Calculated properties

Calculations on an H atom (of a hydroxyl; nearest O at 0.968 and 2.30 Å; its O has Zn at 1.89 Å (which has 4 O), Zn at 1.97 Å (5 O)) at interstitial H (charge -1; as a hydroxyl; nearest metals Zn at 2.4 Å, Zn at 2.5 Å, Ga at 2.9 Å, Ga at 3.2 Å and In at 3.3 Å) in amorphous In-Ga-Zn-O (In:Ga:Zn = 3:1:2) with HSE06 on r2SCAN geometries (remark: such values missed their lab check, which had only other elements; a learned potential made the glass; it may ionize in a larger cell; metals trap two of the electrons, and in HSE06 such forms are almost never as stable as charge +1; includes a lasting rearrangement of the glass) yield an electric quadrupole coupling constant C_Q of the ²H nucleus of 0.295 MHz and a quadrupolar asymmetry of 0.06. Calculations on an H atom (of a hydroxyl; nearest O at 1.017 and 3.07 Å; its O has Zn at 1.97 Å (which has 4 O), Zn at 2.00 Å (4 O), Zn at 2.05 Å (4 O); H at 1.30 Å) at two interstitial H from a split H2 (charge 0; as one H on metal and a hydroxyl; the metals nearest to either H are Zn at 1.6 Å, Zn at 2.3 Å, Zn at 2.4 Å, Zn at 2.4 Å and Zn at 2.6 Å) in non-crystalline In-Zn oxide of metal composition In:Zn = 1:3 with r2SCAN meta-GGA (remark: such values missed their lab check, which had only other elements; a learned potential made the glass) yield an electric quadrupole coupling constant C_Q of the ²H nucleus of 0.173 MHz and a quadrupolar asymmetry of 0.01. Calculations on an H atom (neighbours Ga at 1.55 Å (which has 3 O); nearest O at 2.32 and 2.51 Å) at interstitial H (charge -1; as H on metal; nearest metals Ga at 1.6 Å, Zn at 2.3 Å, Zn at 2.4 Å, Ga at 2.7 Å and Zn at 3.1 Å) in amorphous In-Ga-Zn oxide (In:Ga:Zn = 1:3:2) with r2SCAN meta-GGA (remark: such values missed their lab check, which had only other elements; a learned potential made the glass; usually not the lowest form at this charge) yield an electric quadrupole coupling constant C_Q of the ²H nucleus of 0.076 MHz and a quadrupolar asymmetry of 0.04. With HSE06 on r2SCAN geometries, we obtain for an H atom (of a hydroxyl; nearest O at 0.973 and 2.18 Å; its O has Zn at 2.08 Å (which has 5 O), In at 2.23 Å (6 O), In at 2.28 Å (7 O)) at interstitial H (charge +1; as a hydroxyl; nearest metals Zn at 2.5 Å, In at 2.7 Å, Zn at 2.7 Å, In at 2.8 Å and Ga at 3.1 Å) in amorphous In-Ga-Zn-O (In:Ga:Zn = 2:3:1) (remark: such values missed their lab check, which had only other elements; a learned potential made the glass; includes a lasting rearrangement of the glass) an electric quadrupole coupling constant C_Q of the ²H nucleus of 0.276 MHz and a quadrupolar asymmetry of 0.03. With LAK on r2SCAN geometries, we obtain for an H atom (neighbours Zn at 1.70 Å (which has 3 O), Ga at 1.73 Å (4 O); nearest O at 2.35 and 2.50 Å) at interstitial H (charge -1; as H on metal; nearest metals Zn at 1.7 Å, Ga at 1.7 Å, Ga at 2.6 Å, Ga at 2.6 Å and Ga at 3.3 Å) in non-crystalline Ga-Zn oxide of metal composition Ga:Zn = 5:1 (remark: such values missed their lab check, which had only other elements; a learned potential made the glass; usually not the lowest form at this charge) an electric quadrupole coupling constant C_Q of the ²H nucleus of 0.057 MHz and a quadrupolar asymmetry of 0.39. Calculations on an H atom (of a hydroxyl; nearest O at 0.974 and 1.77 Å; its O has Zn at 1.94 Å (which has 4 O), Zn at 2.11 Å (4 O)) at interstitial H (charge -1; as a hydroxyl; nearest metals Zn at 2.4 Å, Ga at 2.6 Å, Zn at 2.6 Å, Ga at 2.6 Å and Zn at 3.0 Å) in amorphous Ga-Zn oxide (Ga:Zn = 1:2) with r2SCAN meta-GGA (remark: such values missed their lab check, which had only other elements; a learned potential made the glass; metals trap two of the electrons, and in HSE06 such forms are almost never as stable as charge +1) yield an electric quadrupole coupling constant C_Q of the ²H nucleus of 0.259 MHz and a quadrupolar asymmetry of 0.05. Calculations on an H atom (of a hydroxyl; nearest O at 0.996 and 1.63 Å; its O has Ga at 1.87 Å (which has 4 O), In at 2.17 Å (5 O)) at an O vacancy holding two H (charge +2; as one H on metal and a hydroxyl; the missing O was bonded to 1 Ga and 3 Zn; nearest metals Zn at 1.9 Å, Zn at 2.0 Å, Zn at 2.3 Å, Ga at 3.1 Å and Zn at 3.4 Å) in amorphous In-Ga-Zn-O (In:Ga:Zn = 2:1:3) with HSE06 on r2SCAN geometries (remark: such values missed their lab check, which had only other elements; a learned potential made the glass) yield an electric quadrupole coupling constant C_Q of the ²H nucleus of 0.200 MHz and a quadrupolar asymmetry of 0.08. With LAK on r2SCAN geometries, we obtain for an H atom (neighbours Ga at 1.74 Å (which has 4 O), In at 1.91 Å (5 O); nearest O at 2.36 and 2.38 Å) at interstitial H (charge -1; as H on metal; nearest metals Ga at 1.7 Å, In at 1.9 Å, Ga at 2.9 Å, Ga at 3.0 Å and In at 3.5 Å) in non-crystalline In-Ga oxide of metal composition In:Ga = 1:1 (remark: such values missed their lab check, which had only other elements; a learned potential made the glass; usually not the lowest form at this charge) an electric quadrupole coupling constant C_Q of the ²H nucleus of 0.044 MHz and a quadrupolar asymmetry of 0.68.